Simulation summary

Within DFT-PBEsol, Ga3PAs2 in P3m1 is found to have a mean electron effective mass of 0.06 electron masses.
GeGa2Sb2Te7 in P3m1 was studied in rev-vdW-DF2, where its density of states within about 0.4 eV of the Fermi level equals 0.392 states/eV per atom.